DFT results

Q: What does PBE+D3 give for substitutional P on the S site (4-fold site) in Cs2S3 (space group Cc) (1/18 substitution)?
A: The total spin magnetic moment of the cell is 1 Bohr magnetons and the largest on-site spin moment is 0.200 Bohr magnetons.

Task: estimate the PBE0 result for substitutional W on the Ta site in Li2NbO6Ta (space group R3) (1/4 substitution) (remark: doubtful).
Answer: total spin magnetic moment of the cell 0.500 Bohr magnetons and largest on-site spin moment 0.271 Bohr magnetons

Q: What does r2SCAN meta-GGA give for the neutral P vacancy in GaO4P (space group I-4) (supercell of 30 atoms)?
A: The total spin magnetic moment of the cell is 1 Bohr magnetons and the largest on-site spin moment is 0.213 Bohr magnetons.

Task: estimate the GGA-PBE result for a neutral W-on-Te antisite (next to 3 W) in MoWTe4 (space group P-6m2) (24-atom cell) (remark: doubtful).
Answer: total spin magnetic moment of the cell 0.001 Bohr magnetons

Task: estimate the r2SCAN meta-GGA result for substitutional F on the O site (site 4 of 4) in HfO4Zr (space group Pc) (12.5% F doping) (remark: doubtful).
Answer: total spin magnetic moment of the cell 0.999 Bohr magnetons and largest on-site spin moment 0.137 Bohr magnetons

Task: estimate the GGA-PBE result for the neutral Zn vacancy (site 1 of 3) in 9R-SZn (space group R3m) (supercell of 24 atoms) (remark: doubtful: the moment doesn't fit the electron count, so bands are partly filled on this k-mesh).
Answer: total spin magnetic moment of the cell 1.175 Bohr magnetons and largest on-site spin moment 0.157 Bohr magnetons

Q: What does GGA-PBEsol give for the neutral Ga vacancy in GaN2Sc (space group Pmmn) (supercell of 32 atoms) (remark: doubtful)?
A: The total spin magnetic moment of the cell is 0.125 Bohr magnetons and the largest on-site spin moment is 0.017 Bohr magnetons.

Q: What does GGA-PBEsol give for a neutral Al vacancy in ScAlO3 (space group R32) (40-atom cell)?
A: The total spin magnetic moment of the cell is 3.001 Bohr magnetons and the largest on-site spin moment is 0.255 Bohr magnetons.

Task: estimate the DFT-LDA result for a neutral O vacancy (next to 1 Mn and 2 Si) in MnSiO4 (space group Cmmm) (36-atom cell) (remark: doubtful: the moment doesn't fit the electron count, so bands are partly filled on this k-mesh).
Answer: total spin magnetic moment of the cell 0.773 Bohr magnetons and largest on-site spin moment 3.224 Bohr magnetons

Task: estimate the GGA-PBE result for substitutional P on the Se site in AsCa2RbSe (space group I-4m2) (1/5 substitution).
Answer: total spin magnetic moment of the cell 1 Bohr magnetons and largest on-site spin moment 0.384 Bohr magnetons

Q: What does GGA-PBEsol give for substitutional As on the S site (site 5 of 6) in MgS3Zn2 (space group P3m1) (1/24 substitution) (remark: doubtful: the moment doesn't fit the electron count, so bands are partly filled on this k-mesh)?
A: The total spin magnetic moment of the cell is 0.778 Bohr magnetons and the largest on-site spin moment is 0.247 Bohr magnetons.

Q: What does PBEsol+D3(BJ) give for substitutional O on the F site in wurtzite FLi (1/18 substitution)?
A: The total spin magnetic moment of the cell is 1 Bohr magnetons and the largest on-site spin moment is 0.497 Bohr magnetons.